DFT results

## Sc2Ga3 [No. 43]
r2SCAN results
L* (CIELAB colour): 78
CIELAB a*: 1
b*: 7
chroma (C*ab): 7

## TiNb3In [C2/m]
r2SCAN results
L* (CIELAB colour): 81
CIELAB a*: 0.00
b*: 4
chroma (C*ab): 4

## La2PdPt3Ga2 [P3m1]
r2SCAN results
L* (CIELAB colour): 71
CIELAB a*: 5
b*: -1
chroma (C*ab): 5

## SrIrGa2 [Cmcm]
r2SCAN results
L* (CIELAB colour): 80
CIELAB a*: -1
b*: 13
chroma (C*ab): 13